Calculated properties

[DD-RSH-CAM] beta-CSi, In substituting for C: distance from the In atom to its nearest neighbour, Si (charge -1) = 2.27 Å, displacement of the In atom from the lattice site (charge -1) = 0.01 Å